Simulation summary

compound & space group & theory & result \\
\hline
GaTa(PO4)2(SO4) & Cc & r²SCAN & gallium electric field gradient (V$_{zz}$) 8.11 ×10²¹ V/m²; Ga-site field-gradient asymmetry parameter 0.04; magnitude of C$_{Q}$(Ga) 33.5 MHz; maximum gallium nuclear quadrupole resonance (NQR) frequency 16.8 MHz; tantalum electric field gradient (V$_{zz}$) -15.0 ×10²¹ V/m²; Ta-site field-gradient asymmetry parameter 0.59 \\
Sc$_{6}$PtSn$_{2}$ & P$\bar{6}$2m, hexagonal & r²SCAN & volume-normalised absorption cross-section of a small spherical particle in water over 400–700 nm 17 μm²/μm³; volume-normalised absorption cross-section of a small spherical particle in water over 700–1350 nm 6.9 μm²/μm³ \\
CaScFe2Si2C & Cm & r²SCAN & elastic constant C$_{44}$ 67.1 GPa; elastic constant C$_{55}$ 78.9 GPa; elastic constant C$_{66}$ 86.9 GPa; elastic constant C$_{15}$ -13.3 GPa; elastic constant C$_{25}$ 1.2 GPa; elastic constant C$_{35}$ 19.2 GPa \\
HfNi3 & P63/mmc & r²SCAN & ε$_{2}$ at 0.5 eV excluding the intraband (Drude) term 20; ε$_{2}$ at 0.75 eV excluding the intraband (Drude) term 27; ε$_{2}$ at 1 eV excluding the intraband (Drude) term 29; ε$_{2}$ at 1.25 eV excluding the intraband (Drude) term 37; ε$_{2}$ at 1.5 eV excluding the intraband (Drude) term 45; ε$_{2}$ at 2 eV excluding the intraband (Drude) term 30 \\
MnCuZn$_{2}$ & P4/mmm, tetragonal & r²SCAN & manganese electric field gradient (V$_{zz}$) -0.16 ×10²¹ V/m²; Mn-site field-gradient asymmetry parameter 0.00; magnitude of C$_{Q}$(Mn) 1.25 MHz; maximum manganese nuclear quadrupole resonance (NQR) frequency 0.375 MHz; copper electric field gradient (V$_{zz}$) 1.44 ×10²¹ V/m²; Cu-site field-gradient asymmetry parameter 0.00 \\
SrGa$_{2}$O$_{4}$ & I$\bar{4}$2d, tetragonal & r²SCAN shifted to the HSE06 gap & long-wavelength index of refraction 1.80; optical permittivity ε$_{opt}$ 3.22; 589 nm refractive index 1.82; optical anisotropy Δn in the long-wavelength limit 0.007; refractive-index anisotropy at 589 nm 0.007; Abbe's number 41 \\
V$_{2}$CrRu & P4/mmm, tetragonal & r²SCAN & Re ε$_{r}$ at 633 nm wavelength 18; imaginary dielectric function ε$_{2}$(633 nm) 37 \\
ScHf$_{2}$ZrN$_{4}$ & P2/m, monoclinic & r²SCAN & average volume per atom 11.6 Å³/atom \\
Nb2Al3 & Fdd2 & r²SCAN & average QTAIM atomic volume of Nb 18.4 Å^3; average QTAIM atomic volume of Al 14.8 Å^3 \\
RbGeSbSe3 & P21/m & r²SCAN+rVV10 & energy above hull (E$_{hull}$) 54 meV atom⁻¹; energy of cohesion 3.23 eV atom⁻¹; ρ$_{calc}$ 4.72 g cm⁻³; formation enthalpy with spin-orbit coupling -0.589 eV atom⁻¹ \\
Y$_{4}$PdZn$_{2}$Al & R$\bar{3}$m, rhombohedral & r²SCAN & partial DOS of Y 4d states at E$_{F}$ per eV and Y atom 0.76; partial DOS of Pd 4d states at E$_{F}$ per eV and Pd atom 0.17; partial DOS of Zn 3d states at E$_{F}$ per eV and Zn atom 0.012; partial DOS of Al 3p states at E$_{F}$ per eV and Al atom 0.33 \\
V$_{2}$CoGa & P4/mmm, tetragonal & r²SCAN & ε$_{2}$ at 0.5 eV excluding the intraband (Drude) term 79; ε$_{2}$ at 0.75 eV excluding the intraband (Drude) term 48; ε$_{2}$ at 1 eV excluding the intraband (Drude) term 34; ε$_{2}$ at 1.25 eV excluding the intraband (Drude) term 29; ε$_{2}$ at 1.5 eV excluding the intraband (Drude) term 29; ε$_{2}$ at 2 eV excluding the intraband (Drude) term 26 \\